{"compound": "Si0.5Ge0.5(100) surface with OH on the dimer Si and H on the dimer Ge, in a zigzag pattern along each row", "system": "band of the Ge-H stretch of GeH bonded to three Si (one mode per cell) at the reacting site after the step O-H* + SiMe3(NMe2) → O-SiMe3* + HNMe2, 1.2 nm² supercell", "method": "PBEsol", "remark": "not checked against measurements; one random arrangement of the alloy; the product may have lower forms", "surface-normal component of the infrared intensity per cell [km/mol]": 15}